{"compound": "the reaction AlH2(N(CH3)3)* → AlH(N(CH3)3)* + H* on Co(0001)", "method": "rev-vdW-DF2", "remark": "this method puts whole depositions too far uphill", "reaction energy (each species adsorbed separately) [eV]": -0.12}
{"compound": "gas-phase abstraction Ru(EtCp)(dmpd) + H → Ru(CH3C(CH2)CHC(CH2)CH2)(EtCp) + H2", "system": "dmpd: 2,4-dimethylpentadienyl", "method": "ωB97X-D3(BJ)", "C-H distance (reacting bond in the first reactant) [Å]": 1.10, "C-H Mayer bond order (reacting bond in the first reactant)": 0.96, "Hirshfeld charge on the Ru in the first reactant [e]": 0.34, "Hirshfeld charge on the C at the reaction site in the first reactant [e]": -0.11}
{"compound": "clean (101) surface of anatase TiO₂ with 2.6 O nm⁻² exchanged for Br at a ratio of 2 Br per O", "system": "1.16 nm² cell", "method": "RPBE//r2SCAN+rVV10", "shift of the vacuum level from the unmodified surface (against the potential deep in the slab) [eV]": 0.82}
{"compound": "silyl-transfer reaction InCl₃ + SiHCl₃ → In(SiCl₃)Cl₂ + HCl in the gas phase", "method": "CCSD(T)//ωB97X-D3(BJ)", "remark": "not checked against measurements", "reaction enthalpy at 298 K [kJ/mol]": 70.3}
{"compound": "amorphous InGaZnO4", "system": "Zn atom (bonded to 4 O; 3.23 Å from the defect) at interstitial H (charge +1; as a hydroxyl; nearest metals Zn at 2.5 Å, Zn at 2.5 Å, In at 2.6 Å, Zn at 2.7 Å and Ga at 3.1 Å)", "method": "HSE06 on r2SCAN geometries", "remark": "such values missed their lab check; a learned potential made the glass; includes a lasting rearrangement of the glass", "quadrupole coupling C_Q of ⁶⁷Zn [MHz]": 17.4}
{"compound": "bare TiN(100)", "system": "bis(ethylcyclopentadienyl)ruthenium adsorbed on a full inhibitor layer of 1,2,4-triazole (bound by triazole → C2H2N3* + ½ H2; 5.6 per nm²), less one molecule per cell,, 1.78 nm² cell", "method": "transition-state theory on optB88-vdW//r2SCAN+rVV10", "remark": "not checked against measurements; with estimated vibrations", "Arrhenius activation energy of molecular desorption (250 °C) [eV]": 1.05, "log10 of the rate constant of molecular desorption in s⁻¹ (150 °C)": 5.7, "log10 of the rate constant of molecular desorption in s⁻¹ (250 °C)": 8.1, "log10 of the rate constant of molecular desorption in s⁻¹ (350 °C)": 9.7}
{"compound": "clean Ru(0001) surface", "system": "reaction MoO2Cl2 → MoOCl2* + O* at a full inhibitor layer of trimethoxy(propyl)silane (bound by Si(nPr)(OMe)3 → SiC6H15O3* + ½ H2; 1.9 per nm²), 1.57 nm² cell", "method": "optB88-vdW//r2SCAN+rVV10", "remark": "not checked against measurements; the inhibitors move aside, over an unknown barrier", "reaction energy (from the separated reactants to the adsorbed products) [eV]": -2.27}
{"compound": "FeB-type YPt", "system": "r2SCAN structure, axes b < c < a", "method": "LAK + Boltzmann transport with a constant mean free path", "remark": "the same calculation in r2SCAN missed its lab check; a component's sign depends on the scattering that is assumed", "ordinary weak-field Hall coefficient at 295 K (negative if electron-like) (field along a) [×10⁻¹⁰ m³/C]": 0.273, "ordinary weak-field Hall coefficient at 295 K (negative if electron-like) (field along b) [×10⁻¹⁰ m³/C]": -0.561, "ordinary weak-field Hall coefficient at 295 K (negative if electron-like) (field along c) [×10⁻¹⁰ m³/C]": 0.785, "ordinary weak-field Hall coefficient at 295 K (negative if electron-like) (averaged over directions) [×10⁻¹⁰ m³/C]": 0.166}